Simulation summary

optB88-vdW//rev-vdW-DF2 predicts that the reaction N2H4* → 2 NH2* on Ir(211) precovered with 1.6 (MeCp) per nm² (in-plane cell area 1.82 nm²) (remark: the same calculation in rev-vdW-DF2 missed its lab check on clean surfaces' barriers; any barrier to entering the layer is left out) has an apparent activation barrier, referenced to the gas-phase reactant of -1.44 eV.
RPBE//rev-vdW-DF2 gives MoCl4* dissociation to MoCl3* + Cl* on Si/Mo(321) with 5.4 Si atoms/nm² (in-plane cell area 1.11 nm²) (remark: the top lies below the separated reactants or products) an apparent activation barrier, referenced to the gas-phase reactant of -1.89 eV and an ETS(covered) − ETS(clean), both relative to the gas phase of 1.84 eV.
optB88-vdW//rev-vdW-DF2 predicts that the HCHO* → CH2* + O* step on ruthenium(0001) carrying 3.1 preadsorbed N,N'-dimethylacetamidinate (Me-amd) ligands per nm² (1.59 nm² cell, Me-amd: N,N'-dimethylacetamidinate) (remark: the same calculation in rev-vdW-DF2 missed its lab check on clean surfaces' barriers; any barrier to entering the layer is left out) has an apparent activation barrier, referenced to the gas-phase reactant of -0.30 eV.